Computed values

When CaSnF₆ in No. 148 is calculated with GGA-PBE, the unit-cell parameter c is 14.81 Å, the crystallographic density Dx is 3.047 g/cm^3 and the average nearest-neighbour interatomic distance is 2.035 Å.